{"formula": "NbSc(11-20) surface", "sg": "P-6m2", "case": "9.2 Å film", "xc": "PBE", "avg. NN distance rNN [Å]": 2.778, "vertical distance between the film's topmost and bottommost nuclei [Å]": 8.022, "separation of the closest pair of atoms [Å]": 2.554}
{"formula": "diplatinum silicide(101) surface", "sg": "I4/mmm", "case": "9.8 Å film", "experimental value": "Pt2Si (I4/mmm): work function = 5.6 eV (approximate mid-value of reported values)", "xc": "PBEsol", "electron work function [eV]": 5.04}
{"formula": "θ-alumina", "experimental value": "band gap = 7.4 eV (θ)", "xc": "HSE06@PBE", "theoretical bandgap [eV]": 6.29}
{"formula": "MoWSi4", "sg": "C2/m", "case": "neutral W_Mo, 36-atom cell, from the pure elements", "xc": "PET-OMat-S (machine-learned potential)", "E_f [eV]": 0.47}
{"formula": "NbTa2VC4", "sg": "Pmm2", "case": "neutral Nb_C (site 4 of 4), 32-atom cell, from the pure elements", "xc": "r2SCAN", "E_f [eV]": 4.99}
{"formula": "In4Sb2AsP", "sg": "P-42m", "xc": "PET-OMat-S+D3(BJ) (machine-learned potential)", "isotropic aggregate VP [km/s]": 3.816, "speed of sound (shear waves, polycrystal) [km/s]": 2.022, "Debye temperature from elastic wave velocities [K]": 214.4}
{"formula": "Al3Li(100) surface", "sg": "I4/mmm", "case": "10.1 Å film", "xc": "PBE", "electron work function [eV]": 4.04}
{"formula": "ZrO2", "sg": "Pca21", "case": "(100) surface, 7.9 Å film", "xc": "PBEsol", "vertical distance between the film's topmost and bottommost nuclei [Å]": 7.169}
{"formula": "Al8Nb3", "sg": "C2/m", "xc": "PBE", "theoretical bandgap [eV]": 0.00}
{"formula": "HfPt2S6", "case": "sheet", "xc": "PW91", "theoretical bandgap [eV]": 1.51}
{"formula": "AlInCu2O4(010) surface", "sg": "C2/m", "case": "7.6 Å film", "xc": "PBEsol", "electron affinity [eV]": 4.31}
{"formula": "GaLiAsI(11-20) surface", "sg": "R3m", "case": "12.4 Å film", "xc": "HSE06@PBE", "VBM depth below vacuum [eV]": 5.50}
{"formula": "Hf8C5", "sg": "R-3m", "xc": "r2SCAN", "lattice parameter a [Å]": 6.555, "unit-cell parameter c [Å]": 15.97}
{"formula": "Sc2InN3(11-20) surface", "sg": "P3m1", "case": "3.4 Å film", "xc": "PET-MAD-S 1.6 (machine-learned potential)", "γ_surf [J/m^2]": 1.47}
{"formula": "MnEuO2", "sg": "R-3m", "xc": "WC", "remark": "not the ground state; doubtful", "electronic density of states near the Fermi level (within about 0.2 eV) [states/eV per atom]": 0.454, "average Fermi velocity [10⁵ m/s]": 1.105, "near-EF spin polarization [%]": 99.78, "largest local spin magnetic moment μ_spin [μ_B]": 6.549}
{"formula": "ZrHfH4", "sg": "C2/m", "xc": "LDA (VWN)", "electronic density of states near the Fermi level (within about 0.4 eV) [states/eV per atom]": 0.229}